DFT results

Q: What does GGA-PBE give for PbFCl-type lanthanum oxychloride (+4.5% biaxial strain in the (100) plane) (remark: without LO-TO splitting)?
A: The top zone-centre optical mode is 445 1/cm.

Task: estimate the HSE06 hybrid DFT result for Sn2GeSiO8 [P2/m] (-1% biaxial strain in the (001) plane).
Answer: computed minimum direct band gap 3.435 eV

Task: estimate the LAK result for CsHg4As3 [P4/mmm].
Answer: density of states N(E) averaged over approximately E_F ± 0.2 eV 0.300 states/eV per atom

Task: estimate the GGA-PBEsol result for In2GaSbAs2 [P3m1].
Answer: heat of formation -0.18 eV atom⁻¹

Q: What does PBE0 give for Gd2O3 [P-3m1] (on the lattice of Y2O3)?
A: The net magnetization is 2.80 μB per atom.

Task: estimate the GGA-PBEsol result for Mg4ReN4 [P-43m] (+3% biaxial strain in the (001) plane).
Answer: net magnetization 0.20 μB per atom

Q: What does r2SCAN meta-GGA give for InGaPAs [R3m]?
A: The heat of formation is -0.42 eV atom⁻¹.

Q: What does GGA-PBEsol give for ordered Mg0.5Cd0.25Zn0.25Se [P4/mmm]?
A: The cell volume per atom is 20.4 Å3/atom.

Task: estimate the GGA-PBEsol result for ThIrCd [P-62m].
Answer: lowest zone-center optical phonon frequency (negative if imaginary) 67.57 1/cm

Q: What does r2SCAN meta-GGA give for L12 Pt3Sn (at 8 GPa)?
A: The density of states N(E) averaged over approximately E_F ± 0.2 eV is 0.267 states/eV per atom and the mean Fermi velocity ⟨v_F⟩ is 3.328 10⁵ m/s.

Task: estimate the DFT-LDA result for Fe3Ni3Se8 [C2/m] (-1.5% biaxial strain in the (001) plane).
Answer: lattice parameter a 11.35 angstrom, unit-cell edge length b 3.465 angstrom, c-axis lattice parameter 11.94 angstrom, calculated density 7.763 g cm⁻³, mean NN distance 2.317 angstrom and d_min(Se–first shell) 2.281 angstrom

Q: What does GGA-PBE give for beta-Ge3N4 [P63/m] (-1% uniaxial strain along [0001]) (remark: doubtful)?
A: The hole conductivity effective mass (directional harmonic mean) is 3.810 mₑ.